DFT results

Ru$_2$AlGe [Pmma] | DFT (r2SCAN) | permittivity at 633 nm (ε1): 6.3 | permittivity at 633 nm (ε2): 6.3